Simulation summary

Mo3ReSi8 (P4/mmm) | r2SCAN | bulk modulus: 225 GPa
clinoenstatite (MgSiO3) (P21/c) | r2SCAN | bulk modulus: 116 GPa; vs experiment: bulk modulus = 111 GPa (clinoenstatite, 300 K)
Ba5Au6 (Cmmm) | r2SCAN | bulk modulus: 36 GPa
BeGaAlSiN4 (I-4) | r2SCAN | bulk modulus: 219 GPa
Rb4NaSnWO3F9 (R3m) | r2SCAN | bulk modulus: 31 GPa
Ba2MgTeO6 (P-3m1) | r2SCAN | bulk modulus: 117 GPa
Sc4CuAl7 (R-3m) | r2SCAN | bulk modulus: 97 GPa
SrFeN2 (P-1) | r2SCAN+rVV10 | bulk modulus: 92 GPa